First-principles data

Mo4W4Nb3 (space group C2/m) by HSE06 -> near-Fermi-level density of states (DOS, window half-width ≈ 0.4 eV) 0.379 states/eV per atom
Pd2SrBaP2 (space group P-3m1), point defect S_{P}, 1 out of 8 by BEEF-vdW (remark: doubtful) -> near-Fermi-level density of states (DOS, window half-width ≈ 0.4 eV) 0.510 states/eV per atom
Pb2SnGe2Si (space group Cm) by AM05 -> near-Fermi-level density of states (DOS, window half-width ≈ 0.4 eV) 0.190 states/eV per atom
A15 IrNb3, point defect Pb_{Ir}, 1 out of 8 by PBEsol -> near-Fermi-level density of states (DOS, window half-width ≈ 0.4 eV) 0.831 states/eV per atom
Ag3Pt13 (space group Amm2) by OFR2 -> near-Fermi-level density of states (DOS, window half-width ≈ 0.4 eV) 1.226 states/eV per atom
Ta3ZrC4 (space group Pmmm), point defect Sc_{Zr}, 1 out of 4 by r²SCAN+SOC -> near-Fermi-level density of states (DOS, window half-width ≈ 0.4 eV) 0.300 states/eV per atom
Pd4CaSr2Sb3 (space group P-4m2) by r²SCAN+SOC -> near-Fermi-level density of states (DOS, window half-width ≈ 0.4 eV) 0.425 states/eV per atom
Ga2AgSc8 (space group C2/m), neutral point defect V_{Ga}, supercell size: 33 atoms by r2SCAN -> near-Fermi-level density of states (DOS, window half-width ≈ 0.4 eV) 1.118 states/eV per atom
W3NbS8 (space group Pm) by HSE06+D3(BJ) -> near-Fermi-level density of states (DOS, window half-width ≈ 0.4 eV) 0.200 states/eV per atom
G-phase Al12Mn by optPBE-vdW -> near-Fermi-level density of states (DOS, window half-width ≈ 0.4 eV) 0.310 states/eV per atom
VNbF6 (space group Fm-3m), neutral point defect Vac_{Nb}, supercell size: 32 atoms by r2SCAN (remark: not the ground state; doubtful: the run may have ended in a false, metastable or unconverged electronic or spin state) -> near-Fermi-level density of states (DOS, window half-width ≈ 0.4 eV) 0.533 states/eV per atom, spin polarization near EF 97.99 %
BaGa3Si (space group I4mm), neutral Ba interstitial, 45-atom cell by r2SCAN -> near-Fermi-level density of states (DOS, window half-width ≈ 0.4 eV) 0.296 states/eV per atom